First-principles data

## ZnS1−xSex (x = 0.75)/MgS heterostructure on a (110) GaAs substrate
HSE06 with spin–orbit coupling results
Ec(MgS) - Ec(ZnS0.25Se0.75): 0.655 eV
Ev(ZnS0.25Se0.75) - Ev(MgS): 1.509 eV
theoretical bandgap of ZnS0.25Se0.75: 2.367 eV
theoretical bandgap of MgS: 4.532 eV

## SrSnO3/PbTiO3 heterostructure on a (001) SrSnO3 substrate
a dielectric-dependent hybrid with spin–orbit coupling results
remark: this method failed a lab check: barrier for electrons
Ec(PbTiO3) - Ec(SrSnO3): -0.177 eV